DFT results

| formula | symmetry | theory | shortest interatomic contact [angstrom] |
|---|---|---|---|
| intermetallic AgCuIn<sub>6</sub> | C2/m, monoclinic | PBEsol | 2.627 |